First-principles data

Mo(cyclo[CCHCHCHCH]) adsorbed on Si-terminated hexagonal MoSi2(10-11) | rev-vdW-DF2 (remark: this method missed its lab check) | formation energy w.r.t. Mo(s) + CH₄(g) + H₂(g) 4.71 eV
gas-phase reaction Ir(iPr-amd)(CO)2 → Ir(CO)2 + iPr-amd, iPr-amd: N,N'-diisopropylacetamidinato | PBE0-D3(BJ) | smallest Ir-N interatomic distance to the leaving ligand in the reactant 2.070 Å | r_max(Ir–N), leaving ligand, reactant 2.076 Å | sum of Wiberg-Mayer bond orders to the leaving ligand 0.81 | net Bader charge on the leaving group in the reactant -0.38 e | vertical electronic dissociation energy (unrelaxed fragments) 568 kJ/mol
Ru₂Al₃ (I4/mmm), V(Ru) defect | PBEsol (remark: the same calculation in r2SCAN missed its lab check on diffusion in compounds; a lower path may exist; uses lower magnetic states in which it wasn't relaxed) | migration energy E_m (∥ c) 6.53 eV | Q∥c (formation plus migration), stoichiometric crystal at 300 °C 8.55 eV
low-cristobalite SiO₂(101) carrying 4.9 single (non-geminal) silanols per nm², reaction BuSH → SBu* + H* (by S-H scission, opening one of the surface's Si-O bonds; BuSH = butanethiol), 1.63 nm² cell, gas at 10 Pa | transition-state theory on ωB97M-V//r²SCAN+rVV10 (remark: r2SCAN+rVV10 missed its lab check on sticking probabilities; with estimated vibrations) | common logarithm of the forward reaction rate coefficient (per second, from the adsorbed state) at 250 °C -6.8
Al₂O₃/Al₀.₂₅Ga₀.₇₅N(0001) interface with a nearby oxygen vacancy, 2.7 Å into the amorphous Al2O3 from interface 1, the Ga face, (0001), of Al0.25Ga0.75N against Al2O3, at a site bonded to 4 Al | TASK (remark: one site in one model; shallow levels aren't counted; includes a wider rearrangement of the stack; a lower structure may be missing) | stable charge state at the VBM of Al₀.₂₅Ga₀.₇₅N 2 e | favored charge state under n-type-limit conditions, E_F = E_C of Al₀.₂₅Ga₀.₇₅N 0.00 e
gaseous Ru(allyl)2(CO), name: bis(allyl)(carbonyl)ruthenium | PBE0-D3(BJ)//ωB97X-D3(BJ) (remark: not checked against measurements) | ionisation energy (vertical) 7.69 eV | adiabatic IP 6.86 eV | EA_v 0.39 eV | electron affinity E(optimized neutral) − E(optimized anion) 0.80 eV | anion vertical detachment energy 1.20 eV
interstitial oxygen near the interface between amorphous HfO₂ and the underlying amorphous SiO₂, 1.8 Å into the amorphous HfO2 from interface 2, bonded to 4 Hf at charge +2, bonded to 2 Hf + 1 Si at charge -2 | HSE06 (remark: one site in one model; includes a wider rearrangement of the stack; the defect moves or rebonds away from this site; not converged with the cell's size; its depth differs with its charge; this method missed its lab check) | effective correlation energy U (negative for negative-U behavior), charge state -1 -1.02 eV
defect-pyrochlore BaCeO3, stress-free | LDA (remark: not checked against measurements; the defect-pyrochlore cell's phonons weren't tested) | ΔE vs. perovskite 1051.3 meV per formula unit
gaseous GeMe2, name: dimethylgermanium | binary-encounter-Bethe (BEB) theory on Hartree-Fock orbitals with an ωB97M-V threshold (remark: not checked against measurements; a structure keeps a stray imaginary mode) | electron-impact TICS at 70 eV 10.0 Å² | electron-impact TICS at 100 eV 9.42 Å² | electron-impact TICS at 200 eV 7.11 Å² | electron-impact TICS at 500 eV 4.02 Å² | electron-impact TICS at 1000 eV 2.40 Å²
ZrO₂ with the monoclinic P21/c structure and 6.25% cationic substitution by Si, clamped to the polar phase's (001) plane at +2% biaxial strain, in its own lowest orientation, one quasi-random Zr30Si2O64 cell | r²SCAN+rVV10 | volume per cation site 35.20 Å3 | σ_in-plane, mean (+ tensile, − compressive) 2.3 GPa
(111)-oriented β-PbF₂ surface, reaction Pb* + F* + Si(CH3)3(OCH3)(g) → Pb(OCH3)* + SiF(CH3)3(g) at a top Pb atom (originally bonded to 7 F), 1.35 nm² cell | RPBE//r²SCAN+rVV10 (remark: not checked against measurements) | ligand-uptake reaction energy 1.29 eV
perovskite BaTiO3 with 4 Hf for Ti in 8 formula units, one quasi-random cell, stress-free, space group Cc, pseudocubic axes a ≤ b ≤ c | LDA (remark: the same calculation in r2SCAN+rVV10 missed its lab check; the cell is polar, so this may be a frozen ferroelectric's response) | soft-mode frequency (E ∥ a) 102 cm-1 | ω_soft (E ∥ b) 147 cm-1 | soft-mode frequency (E ∥ c) 147 cm-1 | fraction of the a-axis ionic permittivity due to the soft mode 0.18 | b-axis soft-mode contribution normalized to the b-axis ionic dielectric constant 0.20 | Δε_soft/ε_ion along c 0.20
amorphous Al2O3 between Mo(110) electrodes with 6.2 more O per nm², Mo atom (bonded to 1 O at 2.14 Å, 8 Mo at 2.64 to 3.17 Å and 1 Nb at 3.13 Å; bonded to the added Nb; in the electrode's outer plane) at Nb on Al's site (2.1 Å into the amorphous Al2O3 from the electrode's outer plane) in a stack | PBEsol ΔSCF on r²SCAN geometries (remark: atoms' shifts narrowly missed their lab check; one small model of the interface; the stack has a lower, rebuilt form) | Mo 3d5/2 binding energy relative to the Fermi level, calibrated to one measured line 228.11 eV | Mo 3d XPS chemical shift from the mean line of the electrode interior in the defect-free stack -0.02 eV | initial-state term of the Mo 3d XPS chemical shift, measured from the mean peak position within the electrode of the model without the defect 0.12 eV | Mo 3d final-state shift vs. the mean peak position in the electrode interior in the absence of the defect -0.14 eV
clean Cu(111), reaction MoCl5 → MoCl4* + Cl* at a full inhibitor layer of butylphosphonic acid (bound by BuPO3H2 → PC4H10O3* + ½ H2; 5.4 per nm²), less one molecule per cell,, 1.48 nm² cell, gas at 10 Pa | transition-state theory on optB88-vdW//r²SCAN+rVV10 (remark: not checked against measurements; each molecule is taken to wait as the bound ion; from a constrained structure, not a true saddle; the adsorbed precursor is ionized, so this holds only at about one per cell; the inhibitors move aside, over an unknown barrier; the reference layer relaxed to a lower form; the top may be a constrained point on the way into the layer; with estimated vibrations) | Arrhenius activation energy E_a with the adsorbed state as initial state, T = 400 °C 1.41 eV | common logarithm of the forward reaction rate coefficient (per second, from the adsorbed state) at 400 °C 2.5 | log10 of forward reaction events per site per second at 400 °C, disregarding the reverse reaction -2.4
gas-phase reaction P(OMe)3 → PH(OMe)2 + HCHO | transition-state theory on ωB97M-V//PBE0-D3(BJ) (remark: not checked against measurements) | lg(k∞/s⁻¹) at T = 200 °C -17.6 | lg(k∞/s⁻¹) at T = 300 °C -12.3 | lg(k∞/s⁻¹) at T = 400 °C -8.5
AlN, Al(N) defect, charge +1, spin 3/2, about C3v symmetry, nucleus: N with 4 Al at 1.86 to 1.91 Å, 3.19 Å from the atom with the most spin, mean of 6 alike | r²SCAN on HSE06 geometries | N↑ − N↓ in the atom's Voronoi cell 0.063 electrons
amorphous In-Ga-Zn oxide (In:Ga:Zn = 5:1:6), Zn atom (bonded to 4 O; to 5 O without the defect; 2.26 Å from the defect) at interstitial H (charge +1; as a hydroxyl; nearest metals Zn at 2.3 Å, Zn at 2.5 Å, In at 2.5 Å, In at 2.7 Å and In at 2.9 Å) | HSE06 on r²SCAN geometries (remark: such values missed their lab check; a learned potential made the glass; the sign means little, as η is near 1) | ⁶⁷Zn quadrupolar coupling constant C_Q -14.1 MHz
unsupported 3-cation-layer (001) slab cleaved from ferroelectric o-Hf₀.₅Zr₀.₅O₂ (Pca21), polar axis c, Hf and Zr in alternate planes, 1×2 cell, with 1 × (O²⁻ added on the positive face and O²⁻ taken off on the negative face) per 53 Å² cell, faces named by its polarization as cut | r²SCAN+rVV10 (remark: not checked against measurements; the film left that phase as it relaxed, and what it became depends on the search) | layer-resolved ECoN, cation layer 1 from the positive (P+) polar surface 4.8 | layer-resolved ECoN, cation layer 2 from the positive (P+) polar surface 5.9 | layer-resolved ECoN, cation layer 3 from the positive (P+) polar surface 4.9
beta-Si3N4 (P63/m), Au on Si's site, charge -2, spin 1/2, about C1 symmetry, nucleus: N with 2 Si at 1.65 Å and 1 Au at 2.04 Å, 2.04 Å from the atom with the most spin | DD-PBE0 on HSE06 geometries | ¹⁴N isotropic hyperfine coupling constant 16.2 MHz | nitrogen-14 anisotropic hyperfine parameter (A∥ − a)/2 4.14 MHz | ¹⁴N quadrupole coupling constant e²qQ/h -2.11 MHz | N↑ − N↓ in the atom's Voronoi cell 0.085 electrons
gaseous MoCp2Cl2, 10 Pa in 100 Pa of N2 | unimolecular rate theory on ωB97M(2)//PBE0-D3(BJ) (remark: the same calculation in ωB97M-V missed its lab check on main-group rates; the fastest channel needs a change of spin, so may be far slower; far from the other functionals) | upper-limit log10 k_tot (k_tot in s⁻¹), single-step unimolecular dissociation, all channels, 100 °C -20.5 | upper-limit log10 k_tot (k_tot in s⁻¹), single-step unimolecular dissociation, all channels, 200 °C -11.5 | upper-limit log10 k_tot (k_tot in s⁻¹), single-step unimolecular dissociation, all channels, 300 °C -5.7 | upper-limit log10 k_tot (k_tot in s⁻¹), single-step unimolecular dissociation, all channels, 400 °C -1.6 | temperature giving an upper bound of 0.01 s⁻¹ on the total first-order rate constant for one-step unimolecular decomposition 390 °C
InGaZnO₄ (amorphous, low density, 4.75 g/cm³), Zn atom (neighbours O at 1.89, 1.91 and 2.20 Å; H at 1.65 Å; nearest metal Ga at 2.96 Å; 1.65 Å from the defect) at an O vacancy holding one H (charge +1; as H on metal; the missing O was bonded to 1 In, 1 Ga and 2 Zn; nearest metals Zn at 1.7 Å, Zn at 1.9 Å, Ga at 2.2 Å, In at 2.5 Å and Zn at 3.1 Å) | HSE06 on r²SCAN geometries (remark: such values missed their lab check; a learned potential made the glass) | ⁶⁷Zn quadrupolar coupling constant C_Q 31.4 MHz | EFG asymmetry parameter η 0.71
interstitial H in amorphous In-Ga-Zn oxide (In:Ga:Zn = 1:1:2), mean over sites | DD-PBE0 (remark: a learned potential made the glass; not checked against measurements; in r2SCAN it would probably ionise first at some sites) | lowest single-jump barrier, M–H → M′–H, charge -1 0.81 eV
one Nb atom on free-standing graphene with a Stone-Wales defect, at the transition state for passing through | r²SCAN+rVV10 (remark: the spin state depends on the k-mesh) | local magnetic moment on the Nb atom from Hirshfeld partitioning 0.59 Bohr magnetons | total spin moment M_tot 0.98 Bohr magnetons
clean NiAl(110), C atom (bonded to 3 H and C) of intact adsorbed acetic acid, coverage 1.08 per nm² | r²SCAN ΔSCF on r²SCAN+rVV10 geometries (remark: not checked against measurements; at best metastable, as a reacted form is lower) | initial-state part of the C 1s XPS chemical shift relative to carbon with 3 H and one C as bonded neighbors in AcOH vapor (work function of the surface before adsorption added) 1.41 eV